First-principles data

Task: estimate the r²SCAN result for tetragonal NiPt2Co3Mo2 (I-4m2).
Answer: density of electronic states g(E) within roughly 0.2 eV on either side of the Fermi level 0.777 states/eV per atom, spin polarisation near the Fermi level 40.62 % and largest on-site spin moment 1.561 Bohr magnetons